Fe₂MnNi₃(110) slab (Amm2, #38), 6.1-Å-thick slab; hybrid DFT (HSE06); magnetization M 2.07 Bohr magnetons per atom
CoNdSi₃ (I4mm, #107); hybrid DFT (HSE06); magnetization M 0.60 Bohr magnetons per atom
Ag₃CoZn₄(110) slab (P4/mmm, #123), 6.0-Å-thick slab; DFT (r2SCAN); magnetization M 0.19 Bohr magnetons per atom
Mn₂Te₃(10-11) slab (P6₃/mcm, #193), 8.1-Å-thick slab; DFT (r2SCAN); magnetization M 1.40 Bohr magnetons per atom
Fe₃Ti₂Zr(110) slab (P4/mmm, #123), 8.4-Å-thick slab; DFT-LDA; magnetization M 0.00 Bohr magnetons per atom
MgInVCl6 (P312); DFT (r2SCAN); magnetization M 0.22 Bohr magnetons per atom
Pt₂RhZn(100) slab (I4/mmm, #139), 3.8-Å-thick slab; optPBE-vdW; magnetization M 0.00 Bohr magnetons per atom
CoV, (110)-oriented film, ≈10 Å thick, Co → Ru substitution at the outermost Co sites; DFT (PBEsol); magnetization M 0.50 Bohr magnetons per atom
IrK₂O₄(001) slab (C2/m, #12), 17.4-Å-thick slab; DFT-LDA (remark: doubtful: the smearing may have much effect on the result); magnetization M 0.12 Bohr magnetons per atom
CoTi₄Zn₃(110) slab (P4/mmm, #123), 4.3-Å-thick slab; PBEsol+SOC; magnetization M 0.38 Bohr magnetons per atom
NiPt₂Zn(100) slab (I4/mmm, #139), 7.8-Å-thick slab; AM05; magnetization M 0.22 Bohr magnetons per atom
iron digermanide, (100)-oriented film, ≈9 Å thick, Ge → Sn substitution at the outermost Ge sites; DFT (PBEsol); magnetization M 0.43 Bohr magnetons per atom